Within vdW-DF-cx, a Mg2Ga2Al3(100) slab [C2/m] (4.7 Å thick layer) (remark: doubtful: it includes the strain energy of another functional's geometry) is found to have a surface energy of 1.00 J/m^2.
A (10-11) slab of geikielite (MgTiO3) [R-3] (4.2 Å thick layer) was studied in r²SCAN+D3(BJ), where its surface energy equals 1.48 J/m^2.
a ZrS2(001) slab [Fd-3m] (7.7 Å thick layer) was studied in DFT-r2SCAN, where its surface energy equals 0.56 J/m^2.
Within DFT-r2SCAN, a Zr4Al(110) slab [I4/m] (5.0 Å thick layer) is found to have a surface energy of 1.98 J/m^2.
Within DFT (LDA), an AgBi2S3Cl(010) slab [P2_1/m] (7.9 Å thick layer) (remark: doubtful: it includes the strain energy of another functional's geometry) is found to have a surface energy of 0.66 J/m^2.
a Zr3Al2(100) slab [P4_2/mnm] (3.8 Å thick layer) was studied in DFT-r2SCAN, where its surface energy equals 2.02 J/m^2.
a V4W5(110) slab [I4/mmm] (13.0 Å thick layer) was studied in DFT-HSE06 (remark: doubtful: it includes the strain energy of another functional's geometry), where its surface energy equals 3.32 J/m^2.
a Cs2SnBrI3(100) slab [Immm] (8.6 Å thick layer) was studied in r²SCAN+D3(BJ) (remark: doubtful: the k-mesh, or the interpolation on it, may be too coarse), where its surface energy equals 0.16 J/m^2.
a MgYAl4(10-10) slab [P-3m1] (4.8 Å thick layer) was studied in DFT-r2SCAN, where its surface energy equals 1.04 J/m^2.
Within HSE03, the (100) surface of Hf2TaNbGe2 [Immm] (3.8 Å film) (remark: doubtful: it includes the strain energy of another functional's geometry) is found to have a surface energy of 2.43 J/m^2.
a CaCu2Si(10-10) slab [P6_3/mmc] (10.5 Å thick layer) was studied in DFT-r2SCAN, where its surface energy equals 1.49 J/m^2.
a TaRuFeAl(110) slab [F-43m] (17.0 Å thick layer) was studied in HISS (remark: doubtful: it includes the strain energy of another functional's geometry), where its surface energy equals 3.63 J/m^2.